| Crystal | Case | Method | Remark | Atoms-in-molecules (AIM) charge on Mo in the ground state [e] | Atoms-in-molecules (AIM) charge on Mo with the core vacancy present and its charge counted [e] | Range of initial-state Mo 3d5/2 core-level shifts among like atoms (max − min) [eV] |
|---|---|---|---|---|---|---|
| Mo(110) with half a monolayer of O adsorbed at three-fold hollows in a (2×1) pattern | surface Mo atom (bonded to O and 10 Mo, and to F of the adsorbate; 1.2 Å below the adsorbate-free surface's top heavy atom; one of 2 alike) beside reacted SiF4 (split into F3Si (on O) and F (on Mo)), surface concentration Γ = 0.89 nm⁻² | r2SCAN on r2SCAN+rVV10 geometries | other products may be lower | 0.43 | 0.02 | 0.07 |